Computed values

According to r²SCAN, Zr4SiC2S in P-6m2 has an energy of formation of -1.22 eV/atom.
According to r2SCAN-L, TiLuN<sub>2</sub> in R-3m has a volume of 11.2 Å³/atom.
At the r²SCAN level, LiZrSi in P-6m2 shows an energy of formation of -0.45 eV/atom.
At the PET-MAD-S 1.6+D3(BJ) (machine-learned potential) level, Al<sub>5</sub>P<sub>3</sub>As<sub>2</sub> in Imm2 shows an energy of formation of -0.66 eV/atom.